[LC-ωPBE-D3(BJ)/SMD//B3LYP-D4] H3O⁺-assisted hydrolysis of Si(OSiH3)(OH)2–OH (a cluster mimicking SiO2) at the Si–O bond in water, associative pathway, 3 additional explicit waters, etchant concentration 1 mol/L (remark: this method missed its lab check; the change with temperature is unreliable; probably too high, as the hydronium must stay beside the bond): log₁₀(k_TST/s⁻¹) per bond (80 °C, [etchant] = 1 M) = 0.5, log₁₀(k_TST/s⁻¹) per bond (160 °C, [etchant] = 1 M) = 0.9
[r2SCAN+rVV10] a single Co adatom on one layer of pseudomorphic Rh on Ir(111) (remark: not checked against measurements; the added element's arrangement is assumed): minimum activation energy for surface diffusion by hopping = 0.152 eV
[PBE0-D3(BJ)/SMD//B3LYP-D4] oxidation of the Si–Si bond in the silicon cluster model Si(SiH3)(OH)2-SiH3 by HO2⁻ in aqueous solution, 4 additional explicit water molecules, 1 M etchant, stepwise oxidation (remark: this method missed its lab check; the change with temperature is unreliable): log₁₀(k_TST/s⁻¹) per bond (80 °C, [etchant] = 1 M) = 6.5
[r²SCAN] Hf (hafnium) (P63/mmc, hexagonal), Bi diffusion by exchange with a vacancy, substituting for Hf, as a complex with a vacant Hf site (remark: this method missed its lab check on differences between solutes): activation energy for diffusion including vacancy formation, thermal equilibrium vacancies = 3.11 eV, Q at fixed vacancy concentration = 0.59 eV
[r2SCAN+rVV10] Nb single atom on defective free-standing 1H-MoSe2 monolayer with a four-atom vacancy (1 Mo + 3 neighbouring Se) cut from the upper side (remark: this method missed its lab check): binding strength at the deepest site, measured from the isolated atom (positive if bound) = 8.02 eV, transition-state energy relative to the isolated atom, for passage through the sheet = -7.80 eV, most favorable site energy measured from bulk niobium = -1.26 eV, relative energy of the pass-through transition state (zero: Nb atom in its bulk) = -1.04 eV, ΔE at the most stable site, relative to an adatom on the defect-free sheet = -5.83 eV, energy at the through-sheet saddle point with respect to an adatom on the defect-free sheet = -5.61 eV
[HSE06-D3(BJ)//r2SCAN+rVV10] bare Al2O3(0001) (α phase), reaction BCl3 → BCl2* + Cl* (dissociative adsorption), slab model with a 1.37 nm² lateral cell (remark: not checked against measurements; the product has a lower form): energy change on going from the separated reactants to the product = -2.19 eV
[ωB97M-V//ωB97X-D3(BJ)] gaseous Y(iPr)Cl, name: chloro(isopropyl)yttrium (remark: not checked against measurements): AEA with rearrangement upon electron attachment = 1.01 eV
[r²SCAN] cubic indium(III) phosphide (F-43m, cubic), C-P pair (C_{P}–P_{In}), charge +1, C3v symmetry, local vibrational mode: the 2nd highest of 8 found about its light atoms, 2-fold degenerate (remark: further local modes may be missing): harmonic vibrational frequency = 456 1/cm, harmonic mode frequency ω (64-site supercell, Brillouin zone sampled at one point) = 454 1/cm, ω_harm (¹²C → ¹³C at the defect's C) = 441 1/cm
[PBE0-D3(BJ)//ωB97X-D3(BJ)] gas-phase ligand-exchange reaction GeH4 + SiH2I2 → GeH3I + SiH3I (remark: not checked against measurements): 298 K reaction enthalpy = 2.3 kJ/mol
[rev-vdW-DF2//r2SCAN+rVV10] clean (100) surface of MgO, reaction Mg* + 2 HCl(g) + 2 PEt3(g) → Mg vacancy holding 2 H + MgCl2(PEt3)2(g) at a top Mg atom (originally bonded to 5 O), periodic surface cell, 1.41 nm² in area (remark: not checked against measurements): overall reaction energy per atom removed = -1.10 eV
[r²SCAN] Te-doped AlN (P63mc, 1.39% of N sites substituted, 6.7×10²⁰ cm⁻³), neutral dopant array, unrelaxed cell (undoped r2SCAN lattice), site symmetry m, SOC off (remark: not checked against measurements; the valence band edge is ill-defined): calculated average energy of the lowest majority-spin dopant band in the gap above the VB edge = 0.53 eV, calculated E_IB,bottom − E_V for the lowest majority-spin impurity band in the gap = 0.33 eV, calculated top of the lowest impurity band in the majority-spin channel in the band gap, measured from the valence band maximum = 0.73 eV, electron occupancy of the lowest spin-up (majority) impurity band in the gap = 100 %, share on Te of the lowest majority-spin impurity band in the gap = 39 %, fraction on the neighbours of Te of the lowest majority-spin impurity band in the gap = 7 %
[r2SCAN+rVV10] amorphous SiO2 with a surface OH density of 4.1 nm⁻², reaction (O)2ZrCl2* + H2O → (O)2ZrCl(OH)* + HCl (co-reactant's ligand exchange; following O-H* + ZrCl4 → O-ZrCl3* + HCl and then O-H* + O-ZrCl3* → (O)2ZrCl2* + HCl; the grafted Zr is bonded to two O and one OH of the surface), simulation box cross-sectional area: 1.45 nm2 (remark: one patch of a glass that a learned potential made; so low a frequency is only rough): transition-state ν_imag (lower bound) = 140 1/cm
[r2SCAN-D4//ωB97X-D3(BJ)] gas-phase ion-pair formation e⁻ + FeCpEt(CO)2 → FeCpEt(CO)⁻ (rearranged) + CO⁺ + e⁻ (remark: not checked against measurements; the double hybrid and the other functionals disagree): thermodynamic energy threshold E_thr at 0 K = 14.43 eV
[harmonic transition-state theory on optB88-vdW//rev-vdW-DF2] hydrogen loss from adsorbed HCOOH (HCOOH* → COOH* + H*) on the Rh(111) slab carrying 1.9 preadsorbed C5H4Me groups per nm², slab area 1.57 × 10⁻¹⁴ cm² per cell (remark: the same calculation in rev-vdW-DF2 missed its lab check on clean surfaces' barriers): base-10 logarithm of the forward reaction rate constant in s⁻¹ at 200 °C = 8.7, base-10 logarithm of the forward reaction rate constant in s⁻¹ at 300 °C = 9.4, base-10 logarithm of the forward reaction rate constant in s⁻¹ at 400 °C = 9.9, log10 k_b (s⁻¹ per site, unit coverages) at 300 °C = 2.9
[PBEsol] oxygen migration along a Σ5 [001](310) symmetric tilt grain boundary of bcc-Ta (remark: the same calculation in r2SCAN missed its lab check): interstitial O migration energy along [001] = 1.09 eV, interstitial O migration energy along [1-30] = 1.09 eV
[HSE06 ΔSCF on r2SCAN+rVV10 geometries] (001)-oriented anatase TiO2 after surface hydroxylation (4.7 × 10¹⁴ terminal OH groups/cm²), O atom (bonded to C and Si; accepting an H bond from O) of intact adsorbed Si(nPr)(OMe)3, adsorbed at an areal density of 0.78/nm² (remark: its lab check passed, but had no case like this; the real surface's full reconstruction is left out): O 1s binding energy (referenced to the vacuum level of the adsorbate-free surface, calibrated to one measured line) = 537.63 eV, ΔBE(O 1s) vs. the substrate peak = 1.88 eV
[r2SCAN+rVV10] β-Si3N4(10-10) with 4.5 NH2 per nm² and 4.5 NH per nm², after exchanging 4.5 NH2 per nm² for F, reaction NH2(surface) + HF(g) → F(surface) + NH3(g), periodic surface cell, 1.32 nm² in area (remark: not checked against measurements): average reaction energy from zero to this coverage = -1.03 eV, incremental reaction energy, averaged from 3.0 per nm² up to this coverage = -0.92 eV
[r2SCAN+rVV10] free-standing HfO2 slab (parent phase: tetragonal P42/nmc, orientation: (112), cation layers: 8), top and bottom surfaces each with 1 O swapped for as many NH per 36 Å², Miller indices of the 3.6 × 3.6 × 5.2 Å cell (remark: not checked against measurements; the bare film is only metastable; it may have no barrier to the lower form; sensitive to the arrangement of H; only metastable): ionisation energy minus that of the adsorbate-free film (taken from the bulk valence band edge, mean of both sides) = 0.26 eV
[PBEsol ΔSCF on r2SCAN+rVV10 geometries] clean cubic TaN(100) in a distorted geometry, Cl atom (bonded to Si) of intact adsorbed SiCl4, adsorbed at an areal density of 0.65/nm² (remark: its lab check passed, but had no case like this; the thin slab distorts; the surface is metastable, as it has a lower form; partly dissociated, with a bond stretched by over 18%; the slab is probably too thin, so it may be 0.4 eV off; at best metastable, as a reacted form is lower): E_B(Cl 2p3/2) (E_F = 0, calibrated to one experimental line) = 199.66 eV
[transition-state theory on r2SCAN+rVV10] Ge(100)-(2×1), with one I on each dimer atom, etch step Cl2(g) → Cl (on a further I) + Cl (on the site's own Ge), with none of the surface's bonds parted, and I-I formed (the first reaction of Cl2 near the Ge-Ge dimer bond of (*Ge)2(*GeI)GeI), 1.28 nm² cell (remark: this method missed its lab check on barriers; a lower path may exist; another bond may react more easily): log10 r (r in s⁻¹ per free site) from the gas phase at 1 Torr, 25 °C = -11.7, log10 r (r in s⁻¹ per free site) from the gas phase at 1 Torr, 250 °C = -5.9, log10 r (r in s⁻¹ per free site) from the gas phase at 1 Torr, 600 °C = -2.7, log10 of the kinetic constant in s⁻¹ for the adsorbed molecule passing over the barrier at 25 °C = -5.9, log10 of the kinetic constant in s⁻¹ for the adsorbed molecule passing over the barrier at 250 °C = 1.5, log10 of the kinetic constant in s⁻¹ for the adsorbed molecule passing over the barrier at 600 °C = 5.4
[r²SCAN] Ti2AlC (P63/mmc), He trapped at a vacancy of C, He next to 3 Ti: partial charge on helium from Bader analysis = -0.20 e, V_Bader(He) = 4.7 Å^3
[r²SCAN] amorphous gallium zinc oxide with an atomic Ga:Zn ratio of 5:1, O atom (bonded to 2 Ga and 1 Zn; to 3 Ga and 1 Zn without the defect; 3.19 Å from the defect) at an O vacancy holding one H (charge -1; as H on metal; the missing O was bonded to 3 Ga; nearest metals Ga at 1.9 Å, Ga at 2.0 Å, Ga at 2.5 Å, Ga at 2.9 Å and Zn at 3.0 Å) (remark: not checked against measurements; a learned potential made the glass; metals trap two of the electrons; includes a lasting rearrangement of the glass; without the cell's charged background, about 0.2 eV higher per unit of positive charge; with the core hole its sign may differ): initial-state ΔBE(O 1s) vs. the O mean in the defect-free film = -0.26 eV, O 1s binding energy shift in the initial-state approximation, relative to the same atom without the defect = -0.10 eV
[r²SCAN] ZB gallium(III) arsenide, interstitial W atom (W_{i}), spin state with total moment 3 μB for defect charge +3 and 2 μB for defect charge +2 (remark: one charge would lose its carrier to a band): ΔQ in the one-dimensional configuration coordinate diagram (+3/+2) = 2.33 amu^½ Å, maximum ionic displacement between the +3 and +2 charge states = 0.11 Å
[PBEsol on rescaled r2SCAN geometries] ZrN (zirconium mononitride) (Fm-3m, cubic), free-standing (110) slab, 1.13 nm thick,, thickness of 7 atomic planes (remark: not checked against measurements): energy per atom relative to the bulk crystal at 0 K = 0.384 eV/atom, excess energy normalized by the nominal surface area at 0 K = 2.94 J/m²
[BEEF-vdW on rev-vdW-DF2 geometries] bare CoSi2(111), ending in a Si-Co-Si trilayer, ordered monolayer of the thiol C10H5F17S (R-SH → RS* + ½ H2, R = 1H,1H,2H,2H-perfluorodecyl), areal density 2.34 nm⁻², 2-molecule supercell (remark: not checked against measurements): reaction energy per molecule relative to the uncoated surface and gas-phase molecules (negative = favorable) = -1.99 eV, work function Φ of the uncoated substrate = 5.37 eV
[transition-state theory on RPBE with PBEsol's prefactor] Hf/V(110), single adatom at a close-packed step (remark: the same calculation in r2SCAN+rVV10 missed its lab check on barriers; the program warned about an electronic state; the prefactor is assumed, and may be tenfold off): step-edge exchange rate per path for adatom descent at 25 °C = 1.3e+07 s⁻¹, step-edge exchange rate per path for adatom descent at 100 °C = 1.3e+08 s⁻¹, step-edge exchange rate per path for adatom descent at 250 °C = 1.9e+09 s⁻¹, step-edge exchange rate per path for adatom descent at 400 °C = 8.1e+09 s⁻¹
[r²SCAN] amorphous oxide with a metal composition of In:Ga:Zn = 5:1:6, Zn atom (bonded to 4 O; 2.92 Å from the defect) at interstitial H (charge -1; as a hydroxyl; nearest metals Zn at 2.4 Å, In at 2.4 Å, Zn at 2.4 Å, In at 2.5 Å and Zn at 2.9 Å) (remark: not checked against measurements; a learned potential made the glass; the structure isn't a minimum in HSE06; it may ionize in a larger cell; metals trap two of the electrons, and in HSE06 such forms are almost never as stable as charge +1; without the cell's charged background, about 0.2 eV higher per unit of positive charge; with the core hole its sign may differ): initial-state ΔBE(Zn 1s) vs. the Zn mean in the defect-free film = -0.23 eV, Zn 1s binding energy shift in the initial-state approximation, relative to the same atom without the defect = -0.06 eV
[HSE06 on r2SCAN geometries] amorphous gallium zinc oxide with an atomic Ga:Zn ratio of 2:1, Ga atom (bonded to 4 O; 2.62 Å from the defect) at interstitial H (charge +1; as a hydroxyl; nearest metals Ga at 2.4 Å, Zn at 2.4 Å, Ga at 2.6 Å, Ga at 3.1 Å and Ga at 3.3 Å) (remark: such values missed their lab check; a learned potential made the glass): ⁷¹Ga NMR quadrupolar coupling parameter C_Q = -13.5 MHz
[r²SCAN] ZrC (Fm-3m), Au migration by the interstitial mechanism: QTAIM (Bader) net atomic charge of Au at the saddle point = -0.38 e, Au magnetic moment at the saddle point = 0 μ_B, V_rel (saddle point) = 28.9 Å^3, closest Au-C contact in the saddle-point configuration = 2.01 Å, closest Au-Zr contact in the saddle-point configuration = 2.32 Å
[RPBE//rev-vdW-DF2] atomic Si adsorbed on δ-Ni2Si(100) (indexed with b < a < c, Ni termination) pre-dosed to 3.8 SiCl per nm², slab area 1.05 × 10⁻¹⁴ cm² per cell (remark: the same calculation in rev-vdW-DF2 missed its lab check on clean surfaces; the surface itself rearranges): adsorption energy penalty vs. the clean surface (positive = weaker binding) = 0.03 eV
[HSE06 at r2SCAN's lattice] 4H-SiC (P63mc), Be on Si's site next to interstitial F, 4H polytype, charge 0, Cs symmetry: F–C bond length at the defect = 1.476 Å, Be–F bond length at the defect = 1.520 Å
[harmonic transition-state theory on rev-vdW-DF2] the reaction Ru(acac)2(CO)2* → Ru(acac)2(CO)* + CO* on Al-terminated RuAl(100) precovered with 11.2 H per nm², 1.61 nm² cell, acac: acetylacetonate (remark: this method missed its lab check on clean surfaces' barriers; any barrier to entering the layer is left out; may be too fast, as any rise to the separated fragments isn't counted): decadic logarithm of the reactive sticking coefficient at 300 °C in the absence of blocking by the layer = 0.0